1. SrPt6Al12 (R-3m): DFT-r2SCAN volume 17.2 Å³ per atom
2. TlBaPuCl₆ (P3̄1c, no. 163): r2SCAN+rVV10 shifted to the HSE06 gap refractive index at long wavelengths 1.68, electronic permittivity 2.83, refractive index at 589 nm 1.70, birefringence at long wavelengths 0.050, birefringence at 589 nm 0.053, Abbe number 46
3. Ba₂RhHfO₆ (Fm3̄m, no. 225): DFT-r2SCAN plasma frequency 1.77 eV, rms Fermi velocity 2.00 ×10⁵ m/s, resistivity times mean free path 33.0 ×10⁻¹⁶ Ω m², spin polarisation of current -100 %
4. Sc₂Pt₂In (Immm, no. 71): DFT-r2SCAN states at the Fermi level 0.46 per eV per atom
5. LaBiO₂Te (I4mm, no. 107): DFT-r2SCAN energy above hull 51 meV/atom, cohesive energy 4.95 eV/atom, density 7.90 g/cm³, formation energy with spin-orbit coupling -2.023 eV/atom
6. Ca₂YMg₆ (P6/mmm, no. 191): DFT-r2SCAN energy of formation -0.04 eV per atom
7. SrNbF₆ (R3̄m, no. 166): DFT-r2SCAN hole mass (in the ab plane) 24 m_e
8. Ba₂CaSb₂ (Ibam, no. 72): r2SCAN+rVV10 nearest neighbours (Ca–Sb) 3.10 Å, nearest neighbours (Ba–Sb) 3.46 Å
9. KTlZnI₄ (P2₁/m, no. 11): r2SCAN+rVV10 field gradient Vzz (Zn) 0.84 ×10²¹ V/m², field gradient's asymmetry (Zn) 0.55, quadrupole coupling size (Zn) 2.48 MHz, highest NQR line (Zn) 0.706 MHz
10. W₂MoSe₄S₂ (P3m1, no. 156): r2SCAN+rVV10 distance to the next valence band 0.02 eV
11. Sr6In2NF (Fm-3m): r2SCAN+rVV10 electrons per atom (filled shells, In 5s) 1.6, band centre from the Fermi level (filled shells, In 5s) -4.93 eV, electrons per atom (filled shells, In 5p) 3.5, band centre from the Fermi level (filled shells, In 5p) -0.78 eV, electrons per atom (filled shells, N 2p) 4.9, band centre from the Fermi level (filled shells, N 2p) -2.27 eV
12. Cu2MgO4 (P3m1): DFT-r2SCAN net moment 0.38 μB per atom
13. Sc₃ZrZn₄ (P4/mmm, no. 123): DFT-r2SCAN resistivity times mean free path along worst axis 24.0 ×10⁻¹⁶ Ω m², spin polarisation of current -5 %
14. BaNiCr2O8 (R-3): r2SCAN+U mean electron mass 8.80 electron masses
15. AgIn(SO₄)₂ (C2/m, no. 12): DFT-r2SCAN electrons per atom (filled shells, Ag 4d) 10, band centre from the valence band top (filled shells, Ag 4d) -0.84 eV, electrons per atom (filled shells, In 5s) 0.5, band centre from the valence band top (filled shells, In 5s) -8.43 eV, electrons per atom (filled shells, In 5p) 0.8, band centre from the valence band top (filled shells, In 5p) -7.19 eV
16. VTe₄ (P4/mcc, no. 124): r2SCAN+rVV10 largest spin moment within a sphere 1.83 μB